compound & space group & system & theory & remark & result \\
\hline
In$_{2}$LaPd & - & film, in (001) orientation,, thickness ≈ 11 Å & rev-vdW-DF2 & - & electron work function 4.00 eV \\
Se$_{3}$Y$_{2}$ & C2/m & neutral vacant selenium site (site 2 of 2), simulation box of 30 atoms & TM & doubtful: the moment doesn't fit the electron count, so bands are partly filled on this k-mesh & net spin magnetisation per cell 0.817 Bohr magnetons; largest single-site spin moment (m$_{max}$) 0.089 Bohr magnetons \\
KCdBiCl6 & P312 & neutral F interstitial, 27-atom cell, from the pure elements & HSE06 & - & ΔE$_{f}$ -0.65 eV \\
Ta2Ru & P4/mmm & - & PBEsol & - & enthalpy of formation -0.25 eV atom⁻¹ \\
P$_{5}$Sb(001) surface & P2$_{1}$/m & 16.3 Å thick & r²SCAN+SOC & - & electron work function 4.85 eV \\
CdCu$_{2}$S$_{4}$Si & I$\bar{4}$2m & - & SCAN+rVV10 & - & directionally averaged hole effective mass (harmonic mean) 0.629 m_0 \\
Pt$_{2}$SSe$_{5}$V & - & neutral vacant platinum site (next to 6 Se) in a sheet, simulation box of 27 atoms & HSE06 & - & calculated maximum gap around the Fermi energy 1.073 eV; calculated occupied-unoccupied gap 1.073 eV; net spin magnetisation per cell 3 Bohr magnetons; largest single-site spin moment (m$_{max}$) 1.361 Bohr magnetons \\
BiInSb$_{2}$Te$_{6}$ & - & bromine substitutional on tellurium (next to 1 In and 2 Sb) in a sheet, substituted fraction x = 1/12 & LDA & - & calculated maximum gap around the Fermi energy 0.348 eV; calculated occupied-unoccupied gap 0.000 eV \\
YZnZr & Cmcm & - & SOGGA & - & density of states within about 0.4 eV of the Fermi energy 0.858 states/eV per atom \\
Nb$_{5}$W & Cmmm & neutral vacant niobium site (next to 8 Nb), simulation box of 24 atoms & r2SCAN & - & average nearest-neighbor outward relaxation at the defect site -0.082 Å; maximum displacement of a host atom from its unrelaxed position 0.097 Å \\
ordered Cd$_{0.5}$Zn$_{0.5}$Se(100) surface & Pmn2$_{1}$ & 4.1 Å thick & r2SCAN & - & specific surface energy 0.29 J/m2 \\
Ag$_{2}$LaSi$_{2}$(100) surface & I4/mmm & 8.5 Å thick & r2SCAN & - & density of states within about 0.2 eV of the Fermi energy 0.461 states/eV per atom \\